First-principles data

Calculations on tantalum incorporated on the lanthanum sublattice (Ta_La) in C-type La2O3 (substitutional on Wyckoff letter d (multiplicity 24), surrounded by 6 oxygen atoms averaging 2.45 Å away) with DFT-r2SCAN (remark: this charge state isn't settled) yield a Bader charge on Ta for defect charge state q = 0 of 1.94 e.
Calculations on tantalum incorporated on the zinc sublattice (Ta_Zn) in cubic ordered Mg0.125Zn0.875Se (F-43m) (ordered alloy, Wyckoff position 4b, coordinated by 4 Se at an average distance of 2.47 Å) with DFT-r2SCAN yield a Bader charge on Ta for defect charge state q = +3 of 1.91 e, a Bader charge on Ta for defect charge state q = +2 of 1.74 e and a Bader charge on Ta for defect charge state q = +1 of 1.51 e.